Calculated properties

[revTPSS] rock-salt TiC in Fm-3m: elastic modulus C33 = 552 GPa, elastic modulus C44 = 173 GPa, elastic modulus C66 = 173 GPa; vs experiment: C44 178 GPa (halite, single crystal)